[r²SCAN] Al1 Au2 B1 O4 [I-4, #82]: theoretical density = 9.263 g/cm^3, average distance from each atom to its closest neighbor = 1.758 Å, cell length a = 4.829 Å, c = 7.620 Å, ⟨d_NN⟩ (Au site, 4-fold coordination) = 2.447 Å
[GGA-PBEsol] CaLaGdCu6 intermetallic [P6/mmm, #191]: theoretical density = 7.048 g/cm^3, average distance from each atom to its closest neighbor = 2.629 Å, cell length a = 7.303 Å, c = 7.321 Å
[GGA-PBEsol] Mn3FeNi12 intermetallic [Im-3m, #229]: theoretical density = 8.928 g/cm^3, average distance from each atom to its closest neighbor = 2.469 Å, cell length a = 7.007 Å, ⟨d_NN⟩ (Ni site, 12-fold coordination) = 2.477 Å
[r²SCAN] Ge1 S7 Se1 Sn3 [R3m, #160]: theoretical density = 4.372 g/cm^3, average distance from each atom to its closest neighbor = 2.506 Å, cell length a = 7.446 Å, c = 17.37 Å, ⟨d_NN⟩ (Ge site, 6-fold coordination) = 2.443 Å
[rev-vdW-DF2] F1 Lu1 Te1 [Cmcm, #63]: theoretical density = 7.632 g/cm^3, average distance from each atom to its closest neighbor = 2.503 Å, cell length a = 5.927 Å, lattice parameter b = 11.48 Å, c = 4.113 Å, average first-shell bond length around the Lu site = 2.270 Å
[GGA-PBEsol] magnesium gold antimonide MgAu4Sb2 [P4_2/mnm, #136]: theoretical density = 11.74 g/cm^3, average distance from each atom to its closest neighbor = 2.717 Å, cell length a = 7.776 Å, c = 4.939 Å, ⟨d_NN⟩ (Sb site, 7-fold coordination) = 2.921 Å
[r²SCAN] NiAu2AgIn2 intermetallic [R3m, #160]: theoretical density = 10.69 g/cm^3, average distance from each atom to its closest neighbor = 2.705 Å, cell length a = 4.144 Å, c = 24.76 Å, ⟨d_NN⟩ (Ni site, 7-fold coordination) = 2.736 Å
[r²SCAN] ReIr3 intermetallic [P6_3/mmc, #194]: theoretical density = 22.12 g/cm^3, average distance from each atom to its closest neighbor = 2.699 Å, cell length a = 5.495 Å, c = 4.379 Å, ⟨d_NN⟩ (Re site, 12-fold coordination) = 2.724 Å
[r²SCAN] LaHgGa intermetallic [P6_3/mmc, #194]: theoretical density = 8.872 g/cm^3, average distance from each atom to its closest neighbor = 2.922 Å, cell length a = 4.670 Å, c = 8.110 Å, ⟨d_NN⟩ (Hg site, 3-fold coordination) = 2.696 Å
[GGA-PBEsol] Pt4CoAl5 intermetallic [P4/mmm, #123]: theoretical density = 11.78 g/cm^3, average distance from each atom to its closest neighbor = 2.599 Å, cell length a = 2.945 Å, c = 15.83 Å, average first-shell bond length around the Pt site = 2.749 Å
[r2SCAN+D3(BJ)] C12H12Cl4AgN2 [P-1, #2]: theoretical density = 2.028 g/cm^3, average distance from each atom to its closest neighbor = 1.309 Å, cell length a = 6.729 Å, lattice parameter b = 7.266 Å, c = 8.365 Å, ⟨d_NN⟩ (Ag site, 4-fold coordination) = 2.455 Å
[r²SCAN] Mg3Cu2Zn intermetallic [Cmmm, #65]: theoretical density = 4.656 g/cm^3, average distance from each atom to its closest neighbor = 2.708 Å, cell length a = 4.498 Å, lattice parameter b = 13.47 Å, c = 3.125 Å, ⟨d_NN⟩ (Cu site, 14-fold coordination) = 2.914 Å